PET-OMAD-S (machine-learned potential) gives ZnGeTe2 (space group P4/mmm, tetragonal) a volume per atom of 24 Å³ per atom. HSE gives RhCu3Ag2 (space group Amm2, orthorhombic) a calculated band gap Eg of 0.0 eV.